Computed values

Calculations on rhombohedral graphite (C) in R$\bar{3}$m, no. 166 (+1% uniaxial strain along [11-20]) with SCAN+rVV10 yield a total energy per atom referenced to zero strain of 2.804 meV/atom and a stress along the uniaxial loading direction (positive for tension) of 10.53 GPa.
Calculations on laitakarite (Bi$_{4}$Se$_{3}$) (-3% uniaxial strain along [1-100]) with rVV10 yield a frequency of the lowest Γ-point optical mode (negative values denote imaginary frequencies) of 24.79 cm⁻¹.
Calculations on Zr3N2 in R-3m (at 4.5 GPa) with r²SCAN (remark: without LO-TO splitting) yield a highest-frequency Γ mode without LO–TO splitting of 501 cm⁻¹.
With r²SCAN, we obtain for SnSi7 in Cm a cell parameter a of 13.09 Å, a unit-cell parameter b of 3.941 Å, a cell length c of 6.845 Å, a crystallographic density D$_{x}$ of 3.011 g/cc, a mean NN distance of 2.375 Å and a conventional unit-cell parameter β of 99.90 °.